Simulation summary

formula; space group; system; method; remark; result
ScPdCuNi3; R3m; -; HSE; -; "DOS within ~0.4 eV of EF 0.560 states/eV per atom; maximum zone-centre vibrational frequency of the computational cell 355.3 cm⁻¹; alloy formation enthalpy from the F-43m parent compounds ScPdNi4 and ScPdCu4 -6.401 meV atom⁻¹"
ordered Au2SnSe1.5S0.5Te; #1; on the lattice of Ag4Sn2Se3STe2; r2SCAN0; -; calculated band-gap energy 2.4 eV
BaAu2Sn2; #139; on the lattice of BaAu2Ga2; SOGGA; -; DOS within ~0.2 eV of EF 0.396 states/eV per atom
CaMg5As4; #164; -; HSE12; without LO-TO splitting; top zone-centre optical mode 292 cm⁻¹
HfSn2O6; #162; on the lattice of HfPt2O6; r²SCAN; -; "lowest ω_opt(Γ) (< 0 if imaginary) 91.59 cm⁻¹; ε∞ (isotropic average) 4.129; polarization-averaged long-wavelength refractive index 2.032; signed birefringence (nε − nω) -0.082"
Pd2Ag3; #12; -; HSE; without LO-TO splitting; top zone-centre optical mode 168 cm⁻¹
Ti2PtNiGe2; #115; -; PET-OMat-S (machine-learned potential); -; volume per atom 17 Å^3/atom
CaP2; P21/m; -; HSE; doubtful: it relaxed to a cell whose proportions differ from the given one's by over 8%; formation enthalpy -0.8 eV per atom
GaAlAsN; P3m1; -; HSE; doubtful: it includes the strain energy of another functional's geometry; formation enthalpy -0.3 eV per atom
PbBrI; #11; +2% biaxial strain in the (100) plane, other dimensions held; r²SCAN; -; calculated band-gap energy 2.8 eV
Ba2TlIO6; R-3; -; r2SCAN+D3(BJ); -; "lowest ω_opt(Γ) (< 0 if imaginary) 64.35 cm⁻¹; ε∞ (isotropic average) 4.380; polarization-averaged long-wavelength refractive index 2.093; signed birefringence (nε − nω) -0.059"
AlB3N4; P-43m; -; GFN1-xTB (tight binding); -; volume per atom 7 Å^3/atom